DFT results

r2SCAN predicts that the tetragonal La2Ni2In (100) surface [P4/mbm] (7.5 Å film) (remark: doubtful: it includes the strain energy of another functional's geometry) has a surface energy of 1.08 J/m². MACE-MPA-0 (machine-learned potential) predicts that the orthorhombic YSc2N3 (001) surface [Cmcm] (11.7 Å film) has a surface energy of 1.16 J/m². PET-OMat-S (machine-learned potential) predicts that the orthorhombic PtNiGeSi (100) surface [Pmn21] (5.4 Å film) has a surface energy of 1.31 J/m². PET-OMat-S (machine-learned potential) gives the (110) surface of LiPd2Sn [Fm-3m] (8.9 Å film) a surface energy of 0.83 J/m². PET-OMAD-S (machine-learned potential) predicts that the (11-20) surface of TaP [P-6m2] (9.9 Å film) has a surface energy of 2.60 J/m². SevenNet-l3i5 (machine-learned potential) predicts that the tetragonal Zr2CO (110) surface [P4/mmm] (4.6 Å film) has a surface energy of 1.11 J/m². PBE predicts that the orthorhombic Ti2CoNiSi2 (100) surface [Pmn21] (7.3 Å film) has a surface energy of 2.55 J/m². PET-OMat-S (machine-learned potential) gives the (010) surface of CoNiSi2 [Pmc21] (5.8 Å film) a surface energy of 2.89 J/m². LDA gives the (11-20) surface of CuPt-ordered InGaP2 [R3m] (4.0 Å film) (remark: doubtful: it includes the strain energy of another functional's geometry) a surface energy of 0.68 J/m². PBE predicts that the α-cobalt (10-10) surface (8.6 Å film) has a surface energy of 2.28 J/m². In the lab, Co (β (HCP), P63/mmc) shows a mean surface energy of 2.1 J/m². r2SCAN predicts that the trigonal Hg2SSe (11-20) surface [P3m1] (10.6 Å film) has a surface energy of 0.19 J/m². WC gives the trigonal Ga2AlN3 (11-20) surface [P3m1] (8.0 Å film) (remark: doubtful: it includes the strain energy of another functional's geometry) a surface energy of 2.16 J/m². PBE+D3(BJ) gives the (001) surface of Ruddlesden-Popper Ba2PbO4 [I4/mmm] (6.6 Å film) (remark: doubtful: it includes the strain energy of another functional's geometry) a surface energy of 0.73 J/m². PET-OMAD-S (machine-learned potential) predicts that the rhombohedral GeBiTe2 (11-20) surface [R-3m] (4.1 Å film) has a surface energy of 0.31 J/m². revTPSS predicts that the (10-10) facet of hexagonal HgS (mercury sulfide) [P63mc] (7.2 Å film) (remark: doubtful: it includes the strain energy of another functional's geometry) has a surface energy of 0.17 J/m². PBE gives the L10 NiPt (110) surface [P4/mmm] (9.6 Å film) a surface energy of 2.02 J/m².